{"compound": "4H-carborundum", "system": "B incorporated on the C sublattice (BC), 4H polytype, quasi-cubic (k) C site, charge -1, no free-carrier scattering, 1e20 defects/cm³, averaged over directions", "method": "HSE06 (partly with r²SCAN force constants) + T-matrix and Boltzmann transport", "remark": "the same calculation in r2SCAN missed its lab check on dopants that give free carriers; the defect's scattering is probably a little low; the change in the bonds probably reaches beyond the atoms calculated", "phonon thermal conductivity at room temperature with mean free paths limited to 20 nm by boundary scattering [W/m·K]": 31.7, "phonon thermal conductivity at room temperature with mean free paths limited to 100 nm by boundary scattering [W/m·K]": 90.1, "phonon thermal conductivity at room temperature with mean free paths limited to 1000 nm by boundary scattering [W/m·K]": 225}
{"compound": "magnesium monoxide (MgO)", "system": "B incorporated on the O sublattice (BO), charge +3, B relaxed off the site, like an interstitial beside a vacancy, no free-carrier scattering, 1e20 defects/cm³", "method": "HSE06 (partly with r²SCAN force constants) + T-matrix and Boltzmann transport", "remark": "the same calculation in r2SCAN missed its lab check on dopants that give free carriers; the defect's scattering is probably a little low", "phonon thermal conductivity at room temperature with mean free paths limited to 20 nm by boundary scattering [W/m·K]": 14.1, "phonon thermal conductivity at room temperature with mean free paths limited to 100 nm by boundary scattering [W/m·K]": 20.5, "phonon thermal conductivity at room temperature with mean free paths limited to 1000 nm by boundary scattering [W/m·K]": 27.4}
{"compound": "α-Al2O3", "space_group": "R-3c", "system": "Ni on Al's site, charge +1, no free-carrier scattering, 1e20 defects/cm³, averaged over directions", "method": "PBEsol (partly with r²SCAN force constants) + T-matrix and Boltzmann transport", "remark": "the same calculation in r2SCAN missed its lab check on dopants that give free carriers", "lattice thermal conductivity κ_L at room temperature in the mass-only approximation for defect scattering [W/m·K]": 33.3}
{"compound": "IGZO (ZnInGaO₄)", "space_group": "R3m", "system": "Sn incorporated on the Zn sublattice (SnZn), ordered model, charge +2, no free-carrier scattering, 1e20 defects/cm³, averaged over directions", "method": "HSE06 (partly with r²SCAN force constants) + T-matrix and Boltzmann transport", "remark": "the same calculation in r2SCAN missed its lab check on dopants that give free carriers; the real, disordered material conducts heat much less well", "lattice thermal conductivity κ_L at room temperature in the mass-only approximation for defect scattering [W/m·K]": 22.9}
{"compound": "zinc-blende InP", "space_group": "F-43m", "system": "vacancy on P's site, charge +1, no free-carrier scattering, 1e20 defects/cm³", "method": "HSE06 (partly with r²SCAN force constants) + T-matrix and Boltzmann transport", "remark": "the same calculation in r2SCAN missed its lab check on dopants that give free carriers; the defect's scattering is probably a little low; a lower structure may have been missed; this charge state may not be the stable one", "phonon thermal conductivity at room temperature with mean free paths limited to 20 nm by boundary scattering [W/m·K]": 3.32, "phonon thermal conductivity at room temperature with mean free paths limited to 100 nm by boundary scattering [W/m·K]": 5.75, "phonon thermal conductivity at room temperature with mean free paths limited to 1000 nm by boundary scattering [W/m·K]": 8.41}
{"compound": "C", "space_group": "Fd-3m", "system": "interstitial As, charge +1, 2 unpaired electrons, no free-carrier scattering, 1e20 defects/cm³", "method": "PBEsol (partly with r²SCAN force constants) + T-matrix and Boltzmann transport", "remark": "the same calculation in r2SCAN missed its lab check on dopants that give free carriers; leaves out scattering by the defect's spin or reorientation; from a small supercell, whose images affect the defect strongly", "phonon thermal conductivity at room temperature with mean free paths limited to 20 nm by boundary scattering [W/m·K]": 57.7, "phonon thermal conductivity at room temperature with mean free paths limited to 100 nm by boundary scattering [W/m·K]": 134, "phonon thermal conductivity at room temperature with mean free paths limited to 1000 nm by boundary scattering [W/m·K]": 217}
{"compound": "zincblende Ge₀.₅Si₀.₅", "space_group": "F-43m", "system": "Sn incorporated on the Ge sublattice (SnGe), ordered model, neutral, 1e20 defects/cm³", "method": "r²SCAN + T-matrix and Boltzmann transport", "remark": "this method missed its lab check; the real, disordered material conducts heat much less well", "lattice thermal conductivity κ_L at room temperature in the mass-only approximation for defect scattering [W/m·K]": 81.9, "κ_L (300 K, defect IFC perturbation only) [W/m·K]": 112}
{"compound": "wurtzite GaN", "space_group": "P63mc", "system": "Cl on N's site, charge +2, no free-carrier scattering, 1e20 defects/cm³, averaged over directions", "method": "PBEsol (partly with r²SCAN force constants) + T-matrix and Boltzmann transport", "remark": "the same calculation in r2SCAN missed its lab check on dopants that give free carriers; the defect's scattering is probably a little low", "κ_L (300 K, defect IFC perturbation only) [W/m·K]": 120}
{"compound": "aluminium nitride (AlN)", "system": "Be incorporated on the Al sublattice (BeAl), charge -1, no free-carrier scattering, 1e20 defects/cm³", "method": "r²SCAN + T-matrix and Boltzmann transport", "remark": "this method missed its lab check on dopants that give free carriers; the defect's scattering is probably a little low", "lattice thermal conductivity perpendicular to the c axis at room temperature [W/m·K]": 270, "phonon thermal conductivity parallel to the c-axis at room temperature [W/m·K]": 246}
{"compound": "beta-trisilicon tetranitride", "system": "Li interstitial (Liᵢ), charge +1, no free-carrier scattering, averaged over directions", "method": "PBEsol (partly with r²SCAN force constants) + T-matrix and Boltzmann transport", "remark": "the same calculation in r2SCAN missed its lab check on dopants that give free carriers; the defect's scattering is probably a little low; this method makes the pure crystal's conductivity far too high; rough, as an atom is too loosely held to be harmonic", "κ_L at room temperature with 1 × 10¹⁷ defects/cm³ [W/m·K]": 163, "lattice thermal conductivity at room temperature for a defect concentration of 1 × 10¹⁸ cm⁻³ [W/m·K]": 163, "lattice thermal conductivity κ_l (300 K, 1e19 defects/cm³) [W/m·K]": 159, "phononic thermal conductivity at room temperature with 1 × 10²⁰ defects per cubic centimeter [W/m·K]": 140, "κ_L at room temperature with 1 × 10²¹ defects/cm³ [W/m·K]": 84.1}
{"compound": "zinc monoxide (ZnO)", "system": "Fe incorporated on the Zn sublattice (FeZn), charge +1, 5 unpaired electrons, no free-carrier scattering, 1e20 defects/cm³, averaged over directions", "method": "HSE06 (partly with r²SCAN force constants) + T-matrix and Boltzmann transport", "remark": "the same calculation in r2SCAN missed its lab check on dopants that give free carriers; the defect's scattering is probably a little low; leaves out scattering by the defect's spin or reorientation", "phonon thermal conductivity at room temperature with mean free paths limited to 20 nm by boundary scattering [W/m·K]": 10.4, "phonon thermal conductivity at room temperature with mean free paths limited to 100 nm by boundary scattering [W/m·K]": 20.9, "phonon thermal conductivity at room temperature with mean free paths limited to 1000 nm by boundary scattering [W/m·K]": 36.2}
{"compound": "beta-gallia", "space_group": "C2/m", "system": "Ta incorporated on the Ga sublattice (TaGa), octahedral Ga site, charge +2, no free-carrier scattering, averaged over directions", "method": "PBEsol (partly with r²SCAN force constants) + T-matrix and Boltzmann transport", "remark": "the same calculation in r2SCAN missed its lab check on dopants that give free carriers; the defect's scattering is probably a little low", "κ_L at room temperature with 1 × 10¹⁷ defects/cm³ [W/m·K]": 17.0, "lattice thermal conductivity at room temperature for a defect concentration of 1 × 10¹⁸ cm⁻³ [W/m·K]": 16.9, "lattice thermal conductivity κ_l (300 K, 1e19 defects/cm³) [W/m·K]": 16.1, "phononic thermal conductivity at room temperature with 1 × 10²⁰ defects per cubic centimeter [W/m·K]": 12.4, "κ_L at room temperature with 1 × 10²¹ defects/cm³ [W/m·K]": 6.47}
{"compound": "boron nitride (BN)", "space_group": "F-43m", "system": "Ni incorporated on the B sublattice (NiB), neutral, 3 unpaired electrons, 1e20 defects/cm³", "method": "r²SCAN + T-matrix and Boltzmann transport", "remark": "this method missed its lab check; leaves out scattering by the defect's spin or reorientation", "lattice thermal conductivity κ_L at room temperature in the mass-only approximation for defect scattering [W/m·K]": 374, "κ_L (300 K, defect IFC perturbation only) [W/m·K]": 502}